DFT results

We ran PBEsol ΔSCF on r2SCAN+rVV10 geometries on a Si atom (in C3H9Si; bonded to 3 C, and to N of the surface) of the adsorbed product of the step SiMe3(NMe2) → SiMe3* + NMe2* on bare (100) face of TiN (at a coverage of 0.86/nm²) (remark: not checked against measurements; the product may have lower forms; the hole is probably overscreened in this small cell) and found that its core-level Si 2p3/2 binding-energy shift (relative to Si bonded to N and 3 C in gaseous SiMe3(NMe2), after adding the adsorbate-free surface's work function) is -1.44 eV.